DFT results

## bare, unpassivated (100) TiN, N atom (bonded to N and 5 Ti of the surface) of adsorbed atomic N, areal coverage of 0.86 per square nanometer
r2SCAN+rVV10 results
remark: a bond of the surface opens
bond distance r(N–N) to the surface: 1.40 Å
shortest N–Ti bond length to the surface: 2.14 Å
max. N-Ti bond length (adsorbate-substrate): 2.19 Å
vertical distance above the highest heavy atom of the adsorbate-free surface: 0.0 Å

## bare, unpassivated (110) RuAl, C atom (bonded to 3 H and C; one of 2 alike) of intact adsorbed acetone, areal coverage of 1.00 per square nanometer
RPBE ΔSCF on r2SCAN+rVV10 geometries results
remark: its lab check passed, but had no case like this
EB(C 1s) (EF = 0, calibrated to one experimental line): 284.54 eV